Computed values

## W$_{3}$Zr$_{2}$Nb$_{3}$ (Immm, No. 71)
HSE06 hybrid DFT results
formation energy: 0.1 eV per atom

## C$_{9}$H$_{7}$P$_{3}$ (P$\bar{1}$, No. 2)
BEEF-vdW results
remark: doubtful: it includes the strain energy of another functional's geometry
formation energy: 0.2 eV per atom

## AuRb$_{2}$K$_{3}$O$_{2}$Te (P$\bar{4}$m2, No. 115)
r2SCAN meta-GGA results
formation energy: -1.2 eV per atom

## TiVMo2O6 (R3)
r2SCAN meta-GGA results
formation energy: -2.3 eV per atom